Computed values

Ba2TiPbO6 in Fm-3m, N substituting for O, 1 in 18 / DFT (PBEsol) / total magnetic moment per cell: 1 μB / maximum local spin moment: 0.609 μB
Sn₂Ge₉Si in P3m1, trigonal, In_Ge defect (site 7 of 9), 1 in 36 / OFR2 (remark: doubtful: the moment doesn't fit the electron count, so bands are partly filled on this k-mesh) / total magnetic moment per cell: 0.622 μB / maximum local spin moment: 0.029 μB
Cs₂SeCl₆ in Fm-3m, cubic, Seᵢ⁰ defect, 36-atom cell / r2SCAN+D3(BJ)-ATM (remark: doubtful: the moment doesn't fit the electron count, so bands are partly filled on this k-mesh) / total magnetic moment per cell: 1 μB / maximum local spin moment: 0.181 μB
strontium aluminum oxide (SrAl₄O₇) in C2/c, monoclinic, Mn_Al defect (site 1 of 2), 1 in 8 / r2SCAN meta-GGA / total magnetic moment per cell: 4 μB / maximum local spin moment: 3.323 μB